Calculated properties

r2SCAN run on Li8LuO6 (space group R-3) finished: spontaneous magnetization = 0.085 T, spin polarization of the density of states at the Fermi level = -92 %
r2SCAN run on CaAgRuF6 (space group #102) finished: spontaneous magnetization = 0.086 T
r²SCAN+U run on TlSrCeCl6 (space group #163) finished: spontaneous magnetization = 0.037 T
r²SCAN+rVV10 run on CsCr5Te8 (space group #12) finished: spontaneous magnetization = 0.45 T, spin polarization of the density of states at the Fermi level = 97 %
r2SCAN run on Ca8PdZn2 (space group #12) finished: spontaneous magnetization = 0.015 T, spin polarization of the density of states at the Fermi level = 0.0 %
r2SCAN run on Cu4(PO4)3 (space group #15) finished: spontaneous magnetization = 0.16 T, spin polarization of the density of states at the Fermi level = -100 %
r2SCAN run on SrYbSi4N7 (space group P63mc) finished: spontaneous magnetization = 0.077 T
r2SCAN run on Sc5Ga3 (space group #12) finished: spontaneous magnetization = 0.020 T, spin polarization of the density of states at the Fermi level = 12 %